Computed values

| Compound | Symmetry | System | Functional | Result |
|---|---|---|---|---|
| rhombohedral Ba2Zn3 | R-3m, No. 166 | lattice parameters set to Ba2Au3 values | DFT-PBEsol | density of states within about 0.2 eV of the Fermi energy 1.069 states/eV per atom; direction-averaged Drude plasma frequency 2.643 eV; ab-plane unscreened plasma frequency 2.860 eV; Drude plasma energy ħω_p along the c axis 2.144 eV; direction-averaged ρλ 22.64 10⁻¹⁶ Ω m²; product of resistivity and electron mean free path in the ab plane 19.43 10⁻¹⁶ Ω m² |
| monoclinic VP4 | C2/c, No. 15 | -2.4% (100) biaxial strain, out-of-plane dimension fixed | DFT-PBEsol | lowest zone-centre optic mode frequency (negative when imaginary) 151.1 cm⁻¹ |
| tetragonal Nb8Ag | I4/mmm, No. 139 | - | PET-OMat-S (machine-learned potential) | elastic stiffness constant C44 33.71 GPa; polycrystalline Poisson's ratio ν (Hill average) 0.394; aggregate compressional wave velocity V_P 4.973 km/s; v_t (polycrystal) 2.078 km/s; elastic Debye temperature θ_D 265.6 K |
| Pd2AuZn3 | P4/mmm | at 10 GPa | DFT-r2SCAN | lowest zone-centre optic mode frequency (negative when imaginary) 72.28 cm⁻¹ |